Task: estimate the r2SCAN on HSE06 geometries result for lead incorporated on the zinc sublattice (PbZn) in ZnO (charge +1, spin 1/2, about C3v symmetry, nucleus: O with 3 Zn at 2.00 to 2.01 Å and 1 Pb at 2.19 Å, 2.19 Å from the atom with the most spin, mean of 4 alike) (remark: in a test radical the isotropic part was over 25% off the all-electron value).
Answer: isotropic ¹⁷O hyperfine coupling a -80.6 MHz and axial ¹⁷O hyperfine coupling b (A∥ = a + 2b) -25.5 MHz